Simulation summary

[transition-state theory on r2SCAN+rVV10] amorphous SiO2 with 4.1 OH/nm², reaction [C5H8O2]H* + RuO4 → [C5H8O2]ORuO2(OH)* at a full inhibitor layer of pivalic acid (bound by tBuCOOH + OH* → C5H9O2* + H2O; 2.8 per nm²), less one molecule per cell,, 1.45 nm² supercell, gas pressure 10 Pa (remark: not checked against measurements; one patch of a glass that a learned potential made; the slab has a lower form; with estimated vibrations): log10 of the net rate per site in s⁻¹ at 150 °C, ignoring competing reactions = -8.6, log10 of the net rate per site in s⁻¹ at 250 °C, ignoring competing reactions = -6.8, log10 of the net rate per site in s⁻¹ at 350 °C, ignoring competing reactions = -5.6
[transition-state theory on optB88-vdW//r2SCAN+rVV10] bare W(110), reaction MoCl5 → MoCl4* + Cl* at a full inhibitor layer of acetic acid (bound by AcOH → C2H3O2* + ½ H2; 7.4 per nm²), 1.48 nm² cell, gas at 10 Pa (remark: not checked against measurements; each molecule is taken to wait as the bound ion; from a constrained structure, not a true saddle; the adsorbed precursor is ionized, so this holds only at about one per cell; the final products' energy is unknown; the inhibitors move aside, over an unknown barrier; with estimated vibrations): log10 of the net rate per site in s⁻¹ at 250 °C, ignoring competing reactions = -29.8, log10 of the net rate per site in s⁻¹ at 400 °C, ignoring competing reactions = -21.9, log10 of the net rate per site in s⁻¹ at 550 °C, ignoring competing reactions = -18.2
[transition-state theory on optB88-vdW//r2SCAN+rVV10] a-Si3N4 with 4.3 NH2/nm² and 4.3 NH/nm², reaction MoO2Br2 → MoO2Br2* (in which the surface's Si-N bond parts), 1.16 nm² supercell, gas pressure 10 Pa (remark: r2SCAN+rVV10 missed its lab check on sticking probabilities; its edge-sharing tetrahedra may be unusually reactive; one patch of a glass that a learned potential made; the product can fall back, so it assumes a further step that takes 1 s; the slab has a lower form; with estimated vibrations): log10 of the net rate per site in s⁻¹ at 150 °C, ignoring competing reactions = -0.3, log10 of the net rate per site in s⁻¹ at 250 °C, ignoring competing reactions = 0.7, log10 of the net rate per site in s⁻¹ at 350 °C, ignoring competing reactions = -1.5, log10 of the net rate per site in s⁻¹ at 450 °C, ignoring competing reactions = -3.1
[transition-state theory on HSE06-D3(BJ)//r2SCAN+rVV10] amorphous Al2O3 with 7.2 OH per nm², reaction O-H* + MoO2Cl2 → O-MoO2Cl* + HCl at a full inhibitor layer of butyl(dimethylamino)dimethylsilane (bound by SiMe2(nBu)(NMe2) + H* → SiC6H15* + C2H7N; 2.7 per nm²), 1.11 nm² cell, gas at 10 Pa (remark: not checked against measurements; one patch of a glass that a learned potential made; the slab has a lower form; with estimated vibrations): log10 of the net rate per site in s⁻¹ at 250 °C, ignoring competing reactions = -13.4, log10 of the net rate per site in s⁻¹ at 400 °C, ignoring competing reactions = -10.6, log10 of the net rate per site in s⁻¹ at 550 °C, ignoring competing reactions = -8.9